First-principles data

## ZrSnS4 in P2/m, sheet, 1 layer
rev-vdW-DF2 results
computed band-gap energy: 0.2 eV

## F6KNaZn2 in #225
DFT-PBEsol results
computed band-gap energy: 3.4 eV

## GeSSeSn in #160, (11-20) slab, 8.0 Å thick film
DFT-PBE results
E_vac − E_VBM: 4.6 eV

## Al3AsSb2 in #156
MACE-MPA-0+D3(BJ) (machine-learned potential) results
formation energy from the elements: -0.2 eV atom⁻¹

## NiW3 in #221, (111) slab, 11.2 Å thick film
EAM (force field) results
surface energy per unit area: 2.1 J/m2

## MoSSe in #6, two-dimensional crystal, 2-layer stack
PBE+D3(BJ) results
remark: doubtful
E_vac − E_VBM: 5.2 eV

## Sn3GeSi2N8 in Pm, B substituting for Si (site 1 of 2), 1 in 4
MACE-MPA-0 (machine-learned potential) results
substitution energy: 1.6 eV

## Ga2STe2 in #9
DFT-PBE results
arithmetic mean of the Voigt and Reuss shear moduli: 13.51 GPa
VRH-averaged elastic modulus E: 34.41 GPa
ω_max(Γ) of the simulation cell: 303.0 cm^-1
Poisson's ratio (Voigt–Reuss–Hill average): 0.274
isotropic aggregate VP: 3.051 km/s
isotropic aggregate VS: 1.702 km/s

## Be12Ti in #12, neutral missing Be atom (v_Be) (10-fold site), calculated in a cell of 26 atoms
DFT-r2SCAN results
mean density of states in a window of roughly ±0.4 eV centred on EF: 0.208 states/eV per atom

## moissanite-6H (silicon carbide), Bi at the Si position (Bi_Si) (site 1 of 3), substituted fraction x = 1/24
RPBE results
remark: doubtful: it includes the strain energy of another functional's geometry
substitution energy: 6.2 eV

## Co3Ge2Nb2SiTa in #38
revPBE results
spin polarisation near the Fermi level: -3.41 %
largest atomic spin magnetic moment: 0.395 Bohr magnetons

## Pt2Si in I4/mmm, (100) surface, 5.9 Å film
DFT-PBEsol results
average nearest-neighbor distance ⟨dNN⟩: 2.419 Å
slab thickness between the outermost nuclei: 3.930 Å
shortest interatomic distance: 2.409 Å

## Mg2In in P-62m
DFT-PBEsol results
a-axis length: 8.263 Å
c: 3.416 Å
observed: a = 8.27, c = 3.42 Å (Fe2P type)

## Ag2Pd in #71
DFT-PBEsol results
DOS at EF: 0.306 states/eV per atom
avg. Fermi velocity vF: 9.812 10⁵ m/s

## AlC2Ta3 MAX phase, O at the C position (O_C), substituted fraction x = 1/16
DFT-r2SCAN results
mean density of states in a window of roughly ±0.4 eV centred on EF: 0.220 states/eV per atom

## TiSi3C4 in P3m1
DFT-PBEsol results
remark: without LO-TO splitting
highest phonon wavenumber at q = 0 (without LO–TO splitting): 857 cm^-1

## Al2CuN4Si in #187, Ni at the Cu position (Ni_Cu), substituted fraction x = 1/4
DFT-PBE results
remark: doubtful
mean density of states in a window of roughly ±0.4 eV centred on EF: 0.203 states/eV per atom

## GeIn2Te4 in R3m, sheet, 1 layer
DFT (LDA) results
mean density of states in a window of roughly ±0.2 eV centred on EF: 0.258 states/eV per atom

## TaMo3S6Te2 in P-6m2, Sb substituting for Te, 1 in 6
PBE+D3(BJ) results
a-axis length: 3.247 Å
c: 25.06 Å
average nearest-neighbor distance at the 3-coordinate dopant site: 2.792 Å
atomic volume change ΔΩ/Ω0: -0.395 %

## Mo2SSe2Te, two-dimensional crystal
RPBE results
electron affinity: 3.8 eV

## Fe2PdPt in #47, (110) slab, 4.3 Å thick film
DFT-PBEsol results
average nearest-neighbor distance ⟨dNN⟩: 2.505 Å
slab thickness between the outermost nuclei: 2.285 Å
shortest interatomic distance: 2.460 Å

## A15 GaMo3 in #223, Ge at the Ga position (Ge_Ga), substituted fraction x = 1/8
WC results
mean density of states in a window of roughly ±0.4 eV centred on EF: 0.457 states/eV per atom

## ScAlN2 in P3m1
WC results
computed largest energy gap near the Fermi level: 3.208 eV
computed energy gap between occupied and unoccupied states: 3.208 eV

## As2Se3 in P21/c, sheet, 1 layer
PBE+D3 results
E_vac − E_VBM: 5.2 eV

## δ-AuSn, (10-10) slab, 15.0 Å thick film
PBE+D3(BJ) results
vacuum work function: 4.2 eV

## Mg2SiSe6S in R3, sheet, 1 layer
PBE+D3(BJ) results
remark: doubtful
E_vac − E_VBM: 5.7 eV

## zinc-blende SiGe in F-43m
PBE0@PBE results
computed band-gap energy: 1.7 eV
observed: Si0.5Ge0.5 (alloy, amorphous): optical gap = 1.43 eV (film, hydrogenated a-Si,Ge:H, about 50 at.% Ge, magnetron sputtered, Tauc plot)

## Cd2SSe in #160, Br at the S position (Br_S), biaxially strained by +0.5% in the (0001) plane ({111} in cubic notation), substituted fraction 1/7
DFT-r2SCAN results
computed largest energy gap near the Fermi level: 1.027 eV
computed energy gap between occupied and unoccupied states: 0.000 eV

## IrSi4Ti3 in #6, Ag at the Ir position (Ag_Ir), substituted fraction x = 1/4
DFT (LDA) results
a-axis length: 4.882 Å
unit-cell parameter b: 3.710 Å
c: 6.183 Å
average nearest-neighbor distance at the 7-coordinate dopant site: 2.621 Å
atomic volume change ΔΩ/Ω0: 1.389 %

## InAl3O6 in R3
HSEsol results
computed largest energy gap near the Fermi level: 5.145 eV
computed energy gap between occupied and unoccupied states: 5.145 eV

## Pb4Se3Te in #221
rev-vdW-DF2 results
volume: 31 Å³ per atom

## GeSi5 in #156, (11-20) slab, 3.9 Å layer with hydrogen surface passivation
optB88-vdW results
electron affinity: 3.1 eV